1. Cr3Si-type Nb<sub>3</sub>Rh: r2SCAN E<sub>form</sub> -0.3 eV atom⁻¹
2. BaCaSi<sub>4</sub> in P6/mmm, 1:1 superlattice: r2SCAN volume 23 Å³ per atom
3. La<sub>2</sub>AlFeO<sub>6</sub> in Fm-3m, 1:1 superlattice: LDA magnetic moment 0.1 μB per atom
4. Mg<sub>2</sub>Cd<sub>4</sub>S<sub>4</sub>TeSe in Cm: HSE06 computed band gap E<sub>g</sub> 1.4 eV